Simulation summary

HSE06 hybrid DFT run on NbTa3Ti4C8 in P-1, triclinic, silicon substitutional on carbon (site 4 of 4), substituted fraction x = 1/16 finished: DOS within ~0.4 eV of E_F = 0.257 states/eV per atom